Computed values

| Crystal | Case | Method | Remark | Initial-state In 1s binding-energy shift (relative to its element's mean in the defect-free film) [eV] | Initial-state In 1s binding-energy shift (relative to the same atom without the defect) [eV] |
|---|---|---|---|---|---|
| amorphous InGaZnO4 (a-InGaZnO4) | In atom (bonded to 5 O; 3.53 Å from the defect) at an O vacancy holding two H (charge 0; as two H on metals; the missing O was bonded to 2 In and 1 Zn; nearest metals In at 2.0 Å, In at 2.4 Å, Zn at 3.2 Å, Ga at 3.3 Å and Ga at 3.6 Å) | r2SCAN | not checked against measurements; a learned potential made the glass; with the core hole its sign may differ | 0.06 | -0.01 |